When the band of the O-H stretch of weakly hydrogen-bonded OH bonded to Hf and Si (one mode per cell) at the reacting site after the step Ge-O-H* + Hf(NMe2)4 → Ge-O-Hf(NMe2)3* + HNMe2 (earlier: GeCl4 binds at O-H and loses Cl as HCl, then H2O replaces the grafted group's Cl with OH, releasing HCl (three times)) on OH-terminated α-cristobalite SiO2(101) with 4.9 single Si-OH groups per nm² (lateral cell size 1.6 nm²) is calculated with r2SCAN+rVV10 (remark: not checked against measurements; the product may have lower forms), the infrared intensity (per cell, field normal to the surface) is 0.0 km/mol.